Calculated properties

According to r2SCAN, NaTi3N4 (R-3m) has a calculated density of 4.48 g/cm^3, a decomposition energy ΔEd (compound minus competing phases) of 11 meV atom⁻¹, a cohesive energy Ec of 5.88 eV per atom and an electronic DOS g(EF) of 0.28 per eV per atom.

At the r2SCAN level, SrTaCu2As3 (C2) shows a calculated density of 6.49 g/cm^3, a decomposition energy ΔEd (compound minus competing phases) of 67 meV atom⁻¹ and a cohesive energy Ec of 4.30 eV per atom.

According to r2SCAN, scandia (I4/m) (without spin polarization) has a calculated density of 2.82 g/cm^3 and a cohesive energy Ec of 6.94 eV per atom. In the lab, Sc2O3 (Ia-3) shows a density of 3.864 g/cm³ (powder, given as specific gravity) and a cohesive energy of 7.07 eV per atom (heats of formation).

At the r2SCAN level, Gd2Zn2O5 (R-3m) shows a calculated density of 5.98 g/cm^3, a decomposition energy ΔEd (compound minus competing phases) of 269 meV atom⁻¹ and a cohesive energy Ec of 5.32 eV per atom.

At the r²SCAN+rVV10 level, HfGeF8 (P6222) shows a calculated density of 4.88 g/cm^3, a decomposition energy ΔEd (compound minus competing phases) of 37 meV atom⁻¹ and a cohesive energy Ec of 5.09 eV per atom.

At the r²SCAN+U level, YNiCoO4 (P-1) shows a calculated density of 5.90 g/cm^3 and a decomposition energy ΔEd (compound minus competing phases) of 44 meV atom⁻¹.

According to r²SCAN+rVV10, Al2MoSe4 (R-3) has a calculated density of 4.31 g/cm^3, a decomposition energy ΔEd (compound minus competing phases) of 79 meV atom⁻¹ and a cohesive energy Ec of 4.27 eV per atom.

According to r2SCAN, lithium manganate(V) (Pmn21) has a calculated density of 2.81 g/cm^3, a decomposition energy ΔEd (compound minus competing phases) of 2 meV atom⁻¹ and a cohesive energy Ec of 4.49 eV per atom.